Calculated properties

| Compound | System | Theory | Remark | Stable charge state q for E$_{F}$ at valence-band maximum of β-Ga$_{2}$O$_{3}$ [e] | Stable defect charge with Fermi energy at the conduction band bottom of β-Ga$_{2}$O$_{3}$ [e] |
|---|---|---|---|---|---|
| O interstitial near the a-Al$_{2}$O$_{3}$/β-Ga$_{2}$O$_{3}$(-201) interface | 0.7 Å into the β-Ga2O3 from interface 1, bonded to 3 Ga at charge +1, bonded to 3 Ga at charge -2 | HSE06 | one site in one model; shallow levels aren't counted; the defect moves or rebonds away from this site; its depth differs with its charge | 1 | -2 |